Task: estimate the HSE12s result for Ge7C [#6].
Answer: N(E) within ~0.4 eV of E_F 0.061 states/eV per atom